Simulation summary

| Compound | Case | Functional | Remark | Result |
|---|---|---|---|---|
| elementary step SiCl3N(C(CH3)(NCH3))(CH3)* → Cl* + SiCl2N(C(CH3)(NCH3))(CH3)* on Ni/Si-terminated NiSi(010), axis setting b < a < c | - | harmonic transition-state theory on rev-vdW-DF2 | this method missed its lab check on barriers; the saddle is mainly another motion than the bond's breaking | log10 of the reverse rate coefficient in s⁻¹ per surface site at 300 °C, for unit coverages of the reacting species -3.0; log10 of the reaction probability per incident gas molecule at 300 °C 0.0 |
| the reaction H2O* → OH* + H* on Rh(211) precovered with 1.7 hfac per nm² | 1.78 nm² cell, hfac: hexafluoroacetylacetonate | harmonic transition-state theory on RPBE//rev-vdW-DF2 | the layer has a lower arrangement that the search missed; counts from the reactant's rearranged layer; the search may have missed a lower arrangement of the layer | log10 of the reverse rate coefficient in s⁻¹ per surface site at 300 °C, for unit coverages of the reacting species 2.9 |
| the reaction cyclo[CH(SiI2)CHCHCHCH]* → cyclo[CH(SiI)CHCHCHCH]* + I* on Si/Ti-terminated Ti5Si3(0001) | - | harmonic transition-state theory on rev-vdW-DF2 | this method missed its lab check on barriers; the program warned about an electronic state; the surface itself rearranges | log10 of the reverse rate coefficient in s⁻¹ per surface site at 300 °C, for unit coverages of the reacting species -7.0 |
| loss of one Br atom from adsorbed BBr2 to the Mo(110) surface, leaving BBr* and Br* | - | harmonic transition-state theory on rev-vdW-DF2 | this method missed its lab check on barriers; no saddle, as the path falls straight to the products; a reactant or product has no intact minimum | log10 of the reverse rate coefficient in s⁻¹ per surface site at 300 °C, for unit coverages of the reacting species 0.7 |
| conversion of adsorbed HCOOH to adsorbed CHOH plus adsorbed oxygen on Ru(0001) covered beforehand by 1.3 DMPD per nm² | 1.59 nm² cell, dmpd: 2,4-dimethylpentadienyl | harmonic transition-state theory on optB88-vdW//rev-vdW-DF2 | the same calculation in rev-vdW-DF2 missed its lab check on clean surfaces' barriers; an adsorbed state may be short-lived | log10 of the reverse rate coefficient in s⁻¹ per surface site at 300 °C, for unit coverages of the reacting species 4.5 |
| N2H4* → 2 NH2* on acac-precovered Ir(211) (1.6 acac/nm²) | 1.82 nm² cell, acac: acetylacetonate | harmonic transition-state theory on optB88-vdW//rev-vdW-DF2 | the same calculation in rev-vdW-DF2 missed its lab check on clean surfaces' barriers; the layer has a lower arrangement that the search missed; the layer rearranges into a higher form than its reference, and a lower one may exist; the search may have missed a lower arrangement of the layer | log10 of the reverse rate coefficient in s⁻¹ per surface site at 300 °C, for unit coverages of the reacting species -7.4 |
| CoCl2* dissociation to CoCl* + Cl* on the Co/Si termination of CoSi(100), Cl-precovered at 8.5 nm⁻² | 1.17 nm² cell | harmonic transition-state theory on r2SCAN+rVV10//rev-vdW-DF2 | the same calculation in rev-vdW-DF2 missed its lab check on clean surfaces' barriers; the surface itself rearranges; the energy of spin polarization is rev-vdW-DF2's; the layer rearranges into a higher form than its reference, and a lower one may exist; an adsorbed state may be short-lived; the barrier may be too high, as the path starts above the reactants' lowest state; the products may have a lower form, or attract; only an estimate, as no saddle converged; the slab's lower magnetic state isn't used; may be off by tenths of an eV, from the treatment of spin | log10 of the reverse rate coefficient in s⁻¹ per surface site at 300 °C, for unit coverages of the reacting species 8.9 |
| splitting of surface-bound SiBr3N(CH3)2 into surface-bound N(CH3)2 and SiBr3 on the Si-terminated (210) face of HfSi (b shortest, a longest) | - | harmonic transition-state theory on RPBE//rev-vdW-DF2 | the path may rise further; a lower path, on which other bonds change too, may exist; only an estimate, as no saddle converged | log10 of the reverse rate coefficient in s⁻¹ per surface site at 300 °C, for unit coverages of the reacting species -8.6; log10 of the reaction probability per incident gas molecule at 300 °C -15.7 |
| ligand dissociation over Al-terminated Ni2Al3(10-11) (*Ni(CH3N(CH3)CH2C(CH3)O) → *Ni + *CH3N(CH3)CH2C(CH3)O) | - | harmonic transition-state theory on r2SCAN+rVV10//rev-vdW-DF2 | the same calculation in rev-vdW-DF2 missed its lab check on barriers; the saddle has no imaginary mode on a rigid slab; a lower minimum than the products' lies just after the saddle; an earlier saddle may be higher | log10 of the reverse rate coefficient in s⁻¹ per surface site at 300 °C, for unit coverages of the reacting species 3.8 |
| reaction Ti(N(CH3)2)3(Cp)* → Ti(N(CH3)2)3* + (Cp)* on Si/Ti-terminated C54-TiSi2(131) (axes a < b < c) | - | harmonic transition-state theory on optB88-vdW//rev-vdW-DF2 | the same calculation in rev-vdW-DF2 missed its lab check on barriers | log10 of the reverse rate coefficient in s⁻¹ per surface site at 300 °C, for unit coverages of the reacting species -11.9; log10 of the reaction probability per incident gas molecule at 300 °C 0.0 |
| reaction SiH3SiH2SiH2* → SiH2SiH2* + SiH3* on Mo/Si-terminated tetragonal MoSi2(110) | - | harmonic transition-state theory on optB88-vdW//rev-vdW-DF2 | the same calculation in rev-vdW-DF2 missed its lab check on barriers | log10 of the reverse rate coefficient in s⁻¹ per surface site at 300 °C, for unit coverages of the reacting species 9.6 |
| I abstraction from adsorbed SiI3N(C(CH3)(NCH3))(CH3), giving SiI2N(C(CH3)(NCH3))(CH3)* and I*, on Sc/Si-terminated ScSi(010) (axes c < a < b) | - | harmonic transition-state theory on r2SCAN+rVV10//rev-vdW-DF2 | the same calculation in rev-vdW-DF2 missed its lab check on barriers; it probably has a faster way to split; no saddle, as the path falls straight to the products; a reactant or product has no intact minimum; further bonds break past the saddle | log10 of the reverse rate coefficient in s⁻¹ per surface site at 300 °C, for unit coverages of the reacting species -12.2 |